At the DFT-PBEsol level, BeAg2SnTe4 in I-4 shows a hole mass (harmonic mean over directions) of 0.246 m_e.

At the PBEsol+SOC level, a neutral Zr interstitial in ZrVAt6 in P-31m (24-atom cell) (remark: doubtful: the moment doesn't fit the electron count, so bands are partly filled on this k-mesh) shows a net spin moment of the cell of 10.04 μB, a largest spin moment on one atom of 2.420 μB and a largest orbital moment on one atom, in size of 0.135 μB.